First-principles data

Sr2CrNbO6 in C2/m, +1% strain applied along the [010] axis; CAM-B3LYP (remark: not the ground state); cell volume per atom 12 Å3/atom
TaW2MoN4 in Pmm2; PET-MAD-S 1.6 (machine-learned potential); cell volume per atom 10 Å3/atom
MgW4AlC2 in P-6m2; MACE-MPA-0 (machine-learned potential); cell volume per atom 14 Å3/atom
LuScB2O6 in R-3, +1% strain applied along the [0001] axis; PET-OMat-S (machine-learned potential); cell volume per atom 11 Å3/atom
ZnGa2STeSe2 in P1; PET-OMat-S (machine-learned potential); cell volume per atom 26 Å3/atom
Sr2CaGaN3 in P4/mmm; DFT (r2SCAN); cell volume per atom 18 Å3/atom
HfVGe in P4/nmm; DFT (r2SCAN); cell volume per atom 16 Å3/atom
CdSn2I3Br3 in Cm; r2SCAN+rVV10; cell volume per atom 36 Å3/atom